Calculated properties

Compound, Symmetry, Method, Energy of formation [eV per atom]
Sn3Co2Ti3, "P-62m, No. 189", r2SCAN, -0.27
Ga5Au3Sr, "Cmcm, No. 63", r2SCAN, -0.38
SmRuSi, P4/nmm, r2SCAN, -0.86
Pd3AuSn2, P-3m1, r2SCAN, -0.39
Co2VPaH6, "R-3m, No. 166", r2SCAN, -0.31
Sn4Ag3Se8, "C2/m, No. 12", r2SCAN+rVV10, -0.34
Pd5CrSb, "P4/mmm, No. 123", r2SCAN, -0.29
Mn4RbS8, "R-3m, No. 166", r2SCAN, -0.93